First-principles data

Calculations on CaSiO3 (No. 62) with LDA yield a ρ_calc of 4.326 g/cm3, a mean nearest-neighbour (NN) spacing of 1.889 Å, a lattice parameter along the a axis of 5.013 Å, a cell length b of 7.064 Å, a unit-cell parameter c of 5.036 Å and an average of the 6 shortest interatomic distances from the Si site of 1.781 Å. When CaSiO3 (phase not stated) is measured, the density is 2.9 g/cm³.
Calculations on GaS (No. 194) with PBE+D3(BJ) yield a ρ_calc of 4.736 g/cm3, a mean nearest-neighbour (NN) spacing of 2.619 Å, a lattice parameter along the a axis of 3.574 Å, a unit-cell parameter c of 6.454 Å and a shortest interatomic distance involving Ga of 2.619 Å. Experimentally, GaS (hexagonal, P63/mmc) has a density of 3.8 g/cm³ (298 K).
With PBEsol, we obtain for ReO3-type AlF3 (ε_[001] = +1.5%, uniaxial) a ρ_calc of 2.934 g/cm3, a mean nearest-neighbour (NN) spacing of 1.809 Å, a shortest F nearest-neighbour distance of 1.801 Å, a largest F–ligand distance in the first coordination shell of 1.831 Å and an average strain perpendicular to the loading direction of -0.162 %. Measurements on unstrained AlF3 (R-3c) find a density of 3.197 g/cm³ (293 K).
With PBE, we obtain for In (Im-3m) a ρ_calc of 6.863 g/cm3, a mean nearest-neighbour (NN) spacing of 3.305 Å, a lattice parameter along the a axis of 3.816 Å and a shortest interatomic distance involving In of 3.305 Å. When In (face-centred tetragonal, I4/mmm) is measured, the density is 7.31 g/cm³ (293 K).
With PBE, we obtain for Cs2La2Sb2O (No. 44) a ρ_calc of 5.300 g/cm3, a mean nearest-neighbour (NN) spacing of 2.891 Å, a lattice parameter along the a axis of 5.024 Å, a cell length b of 5.465 Å, a unit-cell parameter c of 18.33 Å and an average distance from the Cs site to the atoms in its nearest-neighbour shell of 3.761 Å.
With r2SCAN, we obtain for Ba3WS6 (No. 225) a ρ_calc of 4.506 g/cm3, a mean nearest-neighbour (NN) spacing of 2.689 Å, a lattice parameter along the a axis of 10.51 Å and an average distance from the S site to the atoms in its nearest-neighbour shell of 2.364 Å.
With r2SCAN, we obtain for ScAl2B5As8 (No. 8) a ρ_calc of 4.531 g/cm3, a mean nearest-neighbour (NN) spacing of 2.182 Å, a lattice parameter along the a axis of 12.41 Å, a cell length b of 7.330 Å, a unit-cell parameter c of 6.524 Å and a lattice angle β of the conventional cell of 111.8 °.
With PBE, we obtain for cubic SrVO3 a ρ_calc of 5.387 g/cm3, a mean nearest-neighbour (NN) spacing of 2.090 Å, a lattice parameter along the a axis of 3.860 Å and an average of the 6 shortest interatomic distances from the V site of 1.930 Å. Experimentally, it has a = 3.842 Å (cubic perovskite, powder X-ray diffraction).
Calculations on NbPtS4 (No. 10) with r2SCAN+D3(BJ) yield a ρ_calc of 5.858 g/cm3, a mean nearest-neighbour (NN) spacing of 2.420 Å, a lattice parameter along the a axis of 5.614 Å, a cell length b of 3.509 Å, a unit-cell parameter c of 5.989 Å and a lattice angle β of the conventional cell of 90.58 °.
Calculations on NaTl-type LiAl (-0.75% biaxial strain parallel to (001)) with PBEsol yield a ρ_calc of 1.797 g/cm3, a mean nearest-neighbour (NN) spacing of 2.731 Å, a shortest Li nearest-neighbour distance of 2.731 Å, a largest Li–ligand distance in the first coordination shell of 2.731 Å and an out-of-plane strain normal to (001) of 0.830 %. As measured, unstrained LiAl (δ, cubic, Fd-3m) has a density of 1.725 g/cm³.
With PBEsol, we obtain for Pb2ZrNbO6 (No. 99) a ρ_calc of 8.253 g/cm3, a mean nearest-neighbour (NN) spacing of 2.084 Å, a lattice parameter along the a axis of 5.774 Å, a unit-cell parameter c of 4.192 Å and a shortest interatomic distance involving Pb of 2.543 Å.
With PBEsol, we obtain for TiSiO4 (No. 31) a ρ_calc of 4.256 g/cm3, a mean nearest-neighbour (NN) spacing of 1.824 Å, a lattice parameter along the a axis of 2.807 Å, a cell length b of 8.892 Å, a unit-cell parameter c of 4.375 Å and an average of the 6 shortest interatomic distances from the Ti site of 1.939 Å.